Na3LaPu2Te6 [C2/m] was studied in r²SCAN+rVV10 shifted to the HSE06 gap, where its refractive index n (λ → ∞) equals 2.50, its high-frequency dielectric constant ε$_∞$ equals 6.27, its 589 nm refractive index equals 2.86, its long-wavelength birefringence equals 0.209, its Δn at 589 nm equals 0.428 and its lowest photon energy with direct absorption coefficient α$_{dir}$ ≥ 1 μm⁻¹ equals 2.13 eV.
Within r²SCAN+rVV10 shifted to the HSE06 gap, SrCaMgSbAs [Cmc21] is found to have a refractive index n (λ → ∞) of 2.89, a high-frequency dielectric constant ε$_∞$ of 8.35, a 589 nm refractive index of 3.43, a long-wavelength birefringence of 0.084, a Δn at 589 nm of 0.173 and a lowest photon energy with direct absorption coefficient α$_{dir}$ ≥ 1 μm⁻¹ of 1.98 eV.